Calculated properties

Task: estimate the r2SCAN+rVV10 result for a Sn atom (bonded to 4 N) of intact adsorbed Sn(NMe2)4 on bare (100) face of TiN (adsorbed at an areal density of 0.86/nm²) (remark: at best metastable, as a reacted form is lower).
Answer: distance from Sn to its nearest bonded N neighbour 2.02 angstrom, longest Sn–N bond length 2.12 angstrom and perpendicular height above the outermost heavy atom of the adsorbate-free substrate 3.9 angstrom

Q: What does r2SCAN+rVV10 give for a Sn atom (in C6H18N3Sn; bonded to 3 N, and to Ni of the surface) of reacted Sn(NMe2)4 (split into C6H18N3Sn (on Ni and Si) and C2H6N (on Si)) on bare NiSi(010), in the setting Pnma, whose b is the shortest axis (coverage 0.44 per nm²) (remark: the thin slab distorts; the surface is metastable, as it has a lower form; other products may be lower)?
A: The distance from Sn to its nearest bonded N neighbour is 2.07 angstrom, the longest Sn–N bond length is 2.39 angstrom, the r(Sn_ads–Ni_surf) is 2.53 angstrom and the perpendicular height above the outermost heavy atom of the adsorbate-free substrate is 2.1 angstrom.